Computed values

FeCo5 [Cmmm] was studied in r²SCAN, where its imaginary dielectric function ε2 (interband only) at 3 eV equals 16 and its imaginary dielectric function ε2 (interband only) at 5 eV equals 4.4.